First-principles data

With r2SCAN+SOC, we obtain for Ba4PSe2Cl (P2/m, #10) a spin-orbit-induced spin splitting in the valence band of 0.00 meV, a valence-band linear Rashba/Dresselhaus spin-splitting coefficient of 0.00 eV Å, a magnitude of the conduction-band spin splitting of 0.00 meV and a coefficient α of the linear-in-k spin splitting in the conduction band of 0.00 eV Å.
Calculations on Pb4Sn2Ta2O13 (Imm2, #44) with r2SCAN+SOC yield a spin-orbit-induced spin splitting in the valence band of 0.00 meV, a valence-band linear Rashba/Dresselhaus spin-splitting coefficient of 0.10 eV Å, a magnitude of the conduction-band spin splitting of 0.00 meV and a coefficient α of the linear-in-k spin splitting in the conduction band of 0.13 eV Å.